DFT results

Sc₄Ir₃Ag (space group No. 166), Ag_Ir⁰ defect (14-fold site), 32-site supercell, all Δμ = 0 relative to the elemental phases / PBEsol / formation energy: 1.40 eV
RbCl2 (space group I4/mmm), (100) surface, 6.7 Å film / HSE06 / computed smallest direct gap: 3.096 eV